According to ωB97M-V//ωB97X-D3(BJ), gaseous SnH2Cl (name: chlorodihydridotin) has an energy change on structural relaxation of the cation after vertical ionization of -0.97 eV and an energy change of the anion on relaxation from the neutral geometry of -0.65 eV.
At the ωB97M-V//ωB97X-D3(BJ) level, gaseous NbCl4(NHMe) (name: tetrachloro(methylamido)niobium) (remark: the ion is at best metastable) shows an energy change on structural relaxation of the cation after vertical ionization of -1.20 eV.
At the ωB97M-V//ωB97X-D3(BJ) level, gaseous BMe2(OEt) (name: ethoxydimethylborane) shows an energy change on structural relaxation of the cation after vertical ionization of -0.74 eV.
At the ωB97M-V//ωB97X-D3(BJ) level, gaseous TaF4(OSiMe3) (name: tetrafluoro(trimethylsiloxo)tantalum) shows a change in cation energy upon geometry optimization from the neutral structure (cation rearranges) of -1.43 eV.
At the ωB97M-V//ωB97X-D3(BJ) level, gaseous Rh(O2CH)2 (name: bis(formato)rhodium) (remark: a ground state's spin is unsure) shows an energy change on structural relaxation of the cation after vertical ionization of -0.29 eV.
According to ωB97M-V//ωB97X-D3(BJ), gaseous Ir(allyl)(CO)3 (name: (allyl)tricarbonyliridium) has an energy change on structural relaxation of the cation after vertical ionization of -0.69 eV.
At the ωB97M-V//ωB97X-D3(BJ) level, gaseous GeCl2 (name: germanium dichloride) shows an energy change on structural relaxation of the cation after vertical ionization of -0.34 eV and an energy change of the anion on relaxation from the neutral geometry of -0.27 eV.
At the ωB97M-V//ωB97X-D3(BJ) level, gaseous LaCl3(OH2) (name: aquatrichlorolanthanum) shows an energy change on structural relaxation of the cation after vertical ionization of -1.21 eV and an energy change of the anion on relaxation from the neutral geometry of -0.41 eV.
At the ωB97M-V//ωB97X-D3(BJ) level, gaseous MgEt(NH2) (name: amido(ethyl)magnesium) shows an energy change on structural relaxation of the cation after vertical ionization of -0.49 eV.
According to ωB97M-V//ωB97X-D3(BJ), gaseous Y(OMe) (name: methoxoyttrium) has an energy change on structural relaxation of the cation after vertical ionization of -0.06 eV.
At the ωB97M-V//ωB97X-D3(BJ) level, gaseous YF (name: yttrium monofluoride) shows an energy change on structural relaxation of the cation after vertical ionization of -0.03 eV.
At the ωB97M-V//ωB97X-D3(BJ) level, gaseous ZrCl(NH2)3 (name: triamidochlorozirconium) shows an energy change on structural relaxation of the cation after vertical ionization of -0.95 eV.